Calculated properties

amorphous ZrF4, reaction ZrI* + F* + HI(g) → ZrI2* + HF(g) at a top Zr atom (originally bonded to 6 F), 1.39 nm^2 surface supercell
functional: ωB97M-V//r²SCAN+rVV10
remark: not checked against measurements; one site of one small amorphous model
reaction energy for uptake of the ligand: 0.74 eV